{"formula": "an O vacancy holding one H in amorphous In-Ga oxide (In:Ga = 1:5)", "case": "mean over sites", "xc": "HISS + transition-state theory with r²SCAN prefactors", "remark": "a learned potential made the glass; not checked against measurements", "base-10 logarithm of the transition-state-theory rate (per second) for metal-bound H to hydroxyl conversion over the lowest barrier, q = +1, 250 °C": -0.9}